{"compound": "rhombohedral BiCl6KLi2", "space_group": "R-3, No. 148", "method": "r²SCAN+rVV10", "energy above hull [meV/atom]": 33, "cohesive energy [eV/atom]": 3.26, "density [g/cm³]": 2.84, "formation energy with spin-orbit coupling [eV/atom]": -1.753}
{"compound": "trigonal Bi2O6SnTl2", "space_group": "P-3, No. 147", "method": "r²SCAN+rVV10", "energy above hull [meV/atom]": 73, "cohesive energy [eV/atom]": 4.04, "density [g/cm³]": 8.29, "formation energy with spin-orbit coupling [eV/atom]": -1.173}